Simulation summary

According to ωB97M-V//ωB97X-D3(BJ), gaseous SMe (name: methanethiyl radical) (remark: not checked against measurements) has a vertical IP of 9.26 eV, an EA_vert of 1.76 eV and a negative-ion vertical detachment energy of 1.83 eV.